Computed values

compound, case, method, remark, result
gaseous AlH2(OSiMe3)⁺, "doublet, cation of: dihydrido(trimethylsiloxo)aluminium", ωB97X-D3(BJ), -, Hirshfeld charge on Al 0.66 e; stockholder (Hirshfeld) charge on each H atom attached solely to the central Al -0.13 e; Hirshfeld charge on the trimethylsiloxo ligand 0.60 e; Hirshfeld atomic spin population of aluminum 0.00; Hirshfeld spin population per terminal H on the central Al 0; Hirshfeld spin population on the trimethylsiloxo ligand 0.99
gaseous Al(SH)⁺, "doublet, cation of: (sulfanyl)aluminium", ωB97X-D3(BJ), -, Hirshfeld charge on Al 0.87 e; Hirshfeld partial charge of the hydrosulfido ligand 0.13 e; Hirshfeld atomic spin population of aluminum 0.74; Hirshfeld spin population on the sulfanyl ligand 0.26
gaseous AlH(NMe2)2, name: bis(dimethylamido)hydridoaluminium, ωB97X-D3(BJ), -, Hirshfeld charge on Al 0.53 e; Hirshfeld charge on the terminal H atom bonded to the central Al -0.16 e; Hirshfeld partial charge on each N(CH3)2 ligand -0.18 e
gaseous Al(C5Me5)Me, name: methyl(pentamethylcyclopentadienyl)aluminium, ωB97X-D3(BJ), -, Hirshfeld charge on Al 0.25 e; Hirshfeld charge on the pentamethylcyclopentadienyl ligand -0.04 e; net Hirshfeld charge on the Me ligand -0.21 e; Hirshfeld atomic spin population of aluminum 0.66; Hirshfeld spin population on the pentamethylcyclopentadienyl ligand 0.17; Hirshfeld-partitioned spin population of the methyl fragment 0.17
gaseous AlH2(NEtMe)⁻, "doublet, anion of: (ethylmethylamido)dihydridoaluminium", ωB97X-D3(BJ), the ion is at best metastable, Hirshfeld charge on Al -0.09 e; stockholder (Hirshfeld) charge on each H atom attached solely to the central Al -0.24 e; Hirshfeld partial charge on the ethylmethylamino group -0.44 e; Hirshfeld atomic spin population of aluminum 0.78; Hirshfeld spin population per terminal H on the central Al 0.05; NEtMe spin population (Hirshfeld) 0.12
gaseous Al(allyl)3⁺, "doublet, rearranged, cation of: tris(allyl)aluminium", ωB97X-D3(BJ), -, Hirshfeld charge on Al 0.52 e; Hirshfeld atomic spin population of aluminum 0.07
gaseous AlMe(OMe)⁻, "singlet, anion of: methoxo(methyl)aluminium", ωB97X-D3(BJ), -, Hirshfeld charge on Al -0.15 e; net Hirshfeld charge on the Me ligand -0.39 e; methoxo ligand charge (Hirshfeld) -0.45 e
gaseous AlH3(OH2), name: aquatrihydridoaluminium, ωB97X-D3(BJ), -, "Hirshfeld charge on Al 0.29 e; q_min (Hirshfeld, one terminal H on central Al) -0.20 e; highest net Hirshfeld charge among H atoms bonded only to the central Al -0.18 e; Hirshfeld charge on the aqua ligand 0.28 e"
gaseous AlEt3⁻, "doublet, anion of: triethylaluminium", ωB97X-D3(BJ), the ion is at best metastable, Hirshfeld charge on Al 0.11 e; Hirshfeld partial charge of each Et group -0.37 e; Hirshfeld atomic spin population of aluminum 0.71; Hirshfeld spin population on each ethyl ligand 0.1
gaseous AlBr2I⁺, "doublet, cation of: dibromoiodoaluminium", ωB97X-D3(BJ), -, Hirshfeld charge on Al 0.55 e; Hirshfeld q_min(Br) 0.01 e; most positive Hirshfeld charge on a single Br atom 0.07 e; Hirshfeld charge on I 0.37 e; Hirshfeld atomic spin population of aluminum 0.01; lowest Hirshfeld atomic spin density among the Br atoms 0.00
gaseous Al(vinyl)3⁻, "doublet, anion of: trivinylaluminium", ωB97X-D3(BJ), -, Hirshfeld charge on Al 0.16 e; Hirshfeld charge on each vinyl ligand -0.39 e; Hirshfeld atomic spin population of aluminum 0.67; Hirshfeld spin population on each vinyl ligand 0.11
gaseous AlMe2(iBu), name: isobutyldimethylaluminium, ωB97X-D3(BJ), -, Hirshfeld charge on Al 0.56 e; q_Hirshfeld per Me ligand -0.20 e; Hirshfeld charge on the isobutyl ligand -0.17 e
gaseous AlH(SiH3)⁻, "singlet, anion of: hydrido(silyl)aluminium", ωB97X-D3(BJ), -, Hirshfeld charge on Al -0.29 e; Hirshfeld charge on the terminal H atom bonded to the central Al -0.25 e; silyl Hirshfeld charge -0.46 e
gaseous AlCl(OH)2⁺, "doublet, cation of: chlorodihydroxoaluminium", ωB97X-D3(BJ), -, Hirshfeld charge on Al 0.89 e; Hirshfeld charge on Cl 0.16 e; minimum Hirshfeld charge of any OH ligand -0.13 e; highest charge on one hydroxyl ligand from Hirshfeld population analysis 0.08 e; Hirshfeld atomic spin population of aluminum 0.01; Hirshfeld atomic spin population of chlorine 0.51
gaseous AlF(OH)⁻, "singlet, anion of: fluoro(hydroxo)aluminium", ωB97X-D3(BJ), -, Hirshfeld charge on Al -0.20 e; Hirshfeld charge on F -0.41 e; Hirshfeld charge of the hydroxo ligand -0.40 e
gaseous AlMe2(dmp)⁺, "doublet, cation of: (3-dimethylaminopropyl)dimethylaluminium", ωB97X-D3(BJ), -, Hirshfeld charge on Al 0.53 e; q_Hirshfeld per Me ligand -0.13 e; Hirshfeld charge on the 3-dimethylaminopropyl ligand 0.72 e; Hirshfeld atomic spin population of aluminum 0.11; spin population (Hirshfeld) of each Me ligand 0.03; Hirshfeld spin population on the 3-dimethylaminopropyl ligand 0.81